Computed values

According to HSE06 + transition-state theory with r2SCAN prefactors, oxygen vacancy (V_O) in amorphous InGaZnO4 quenched at 3 K/ps (site average) (remark: a learned potential made the glass; not checked against measurements) has an order of magnitude (log10) of the per-second rate of the vacancy's lowest-barrier move at 100 °C, charge state +2 of 3.0 and an order of magnitude (log10) of the per-second rate of the vacancy's lowest-barrier move at 250 °C, charge state +2 of 5.9.